Simulation summary

According to PBEsol, Y3TaO7 (C2221) (+1.5% (001) biaxial strain) has a harmonic average of the effective mass of holes over crystal directions of 1.820 mₑ, an energy difference ΔE with respect to the unstrained lattice of 4.007 meV per atom and a mean biaxial stress (tension positive) of 3.506 GPa.

According to PBEsol, ZrGeSi2O8 (C2) (remark: doubtful) has a harmonic average of the effective mass of holes over crystal directions of 3.421 mₑ.

According to PW91, PbBi2SnO6 (R3) has a harmonic average of the effective mass of holes over crystal directions of 1.301 mₑ.

At the PBE level, zincblende AlP (+0.8% (001) biaxial strain) shows a harmonic average of the effective mass of holes over crystal directions of 0.408 mₑ, an energy difference ΔE with respect to the unstrained lattice of 1.008 meV per atom and a mean biaxial stress (tension positive) of 0.991 GPa.

According to PBE, 10H-ZnS (P63mc) (+1.6% (0001) biaxial strain) has a harmonic average of the effective mass of holes over crystal directions of 0.375 mₑ, an energy difference ΔE with respect to the unstrained lattice of 4.219 meV per atom and a mean biaxial stress (tension positive) of 2.211 GPa. Measurements on unstrained ZnS (phase not stated) find a hole mass of 0.58 m_e (300 K, zincblende and wurtzite not distinguished).

According to r2SCAN, NaCa2V3O10 (P4/mmm) has a harmonic average of the effective mass of holes over crystal directions of 1.678 mₑ.

At the r²SCAN+D3(BJ) level, β-P4S5 (+1.5% [001] uniaxial strain, lateral dimensions fixed) (remark: doubtful) shows a harmonic average of the effective mass of holes over crystal directions of 2.087 mₑ.

According to PBEsol, ZrSi5N8 (Pm) has a harmonic average of the effective mass of holes over crystal directions of 1.213 mₑ.

At the PBEsol level, GeSi7 (R3m) (+1.6% biaxial strain in the (0001) plane) shows a harmonic average of the effective mass of holes over crystal directions of 0.209 mₑ, an energy difference ΔE with respect to the unstrained lattice of 6.681 meV per atom and a mean biaxial stress (tension positive) of 3.206 GPa.

According to LAK, Y2O2Se (P-3m1) (-2% uniaxial strain along [0001]) has a harmonic average of the effective mass of holes over crystal directions of 0.789 mₑ, an energy difference ΔE with respect to the unstrained lattice of 4.054 meV per atom and a stress along the uniaxial loading direction (positive for tension) of -3.347 GPa.

At the PBE+D3(BJ) level, Ca6O4SeS (P-3m1) shows a harmonic average of the effective mass of holes over crystal directions of 0.576 mₑ.

According to LDA, BeZnS2 (R3m) (+2% (0001) biaxial strain) has a harmonic average of the effective mass of holes over crystal directions of 0.485 mₑ.

According to optB88-vdW, CuScCl4 (P2/m) (remark: doubtful) has a harmonic average of the effective mass of holes over crystal directions of 2.172 mₑ.

At the r2SCAN level, matlockite-type BaFBr (P4/nmm) shows a harmonic average of the effective mass of holes over crystal directions of 1.328 mₑ.

At the rVV10 level, Pb2SbNbO6 (Pmm2) (remark: doubtful) shows a harmonic average of the effective mass of holes over crystal directions of 1.623 mₑ.

At the LAK level, HfGeSi2O8 (I-4m2) (-3% (001) biaxial strain, out-of-plane dimension fixed) shows a harmonic average of the effective mass of holes over crystal directions of 1.830 mₑ.

According to r2SCAN, SnSiO4 (Imm2) (at 7.5 GPa) (remark: doubtful) has a harmonic average of the effective mass of holes over crystal directions of 3.942 mₑ.

At the PBEsol level, BaPbTi2O6 (Amm2) (-1.6% [001] uniaxial strain) (remark: doubtful) shows a harmonic average of the effective mass of holes over crystal directions of 0.890 mₑ.

At the PBE level, NaYbS2 (R-3m) (remark: 4f levels left out) shows a harmonic average of the effective mass of holes over crystal directions of 0.521 mₑ.

According to PBE, BaCaFeH6 (F-43m) (remark: doubtful) has a harmonic average of the effective mass of holes over crystal directions of 6.902 mₑ.

According to PBEsol, GaAlBN3 (P3m1) (at 7.5 GPa) has a harmonic average of the effective mass of holes over crystal directions of 0.588 mₑ.

At the PBE level, CoSbS (P213) (-1.5% [001] uniaxial strain) (remark: doubtful) shows a harmonic average of the effective mass of holes over crystal directions of 0.503 mₑ.

At the PBEsol level, HfZrTi2S8 (Pm) (-2.4% (001) biaxial strain) shows a harmonic average of the effective mass of holes over crystal directions of 0.363 mₑ, an energy difference ΔE with respect to the unstrained lattice of 9.607 meV per atom and a mean biaxial stress (tension positive) of -3.584 GPa.

At the r²SCAN+rVV10 level, chalcopyrite ZnGeP2 (I-42d) shows a harmonic average of the effective mass of holes over crystal directions of 0.208 mₑ. Experiment gives it a hole mass of 0.5 m_e (chalcopyrite).